Computed values

Crystal	System	Theory	Remark	Quadrupole coupling C_Q of ⁷¹Ga [MHz]
low-density amorphous structure of InGaZnO₄ at 5.24 grams per cubic centimetre	Ga atom (bonded to 4 O; 3.41 Å from the defect) at an O vacancy holding two H (charge 0; as two H on metals; the missing O was bonded to 2 In and 2 Zn; nearest metals In at 1.9 Å, In at 2.2 Å, Zn at 2.3 Å, Zn at 2.3 Å and Ga at 3.4 Å)	HSE06 on r2SCAN geometries	such values missed their lab check; a learned potential made the glass	24.5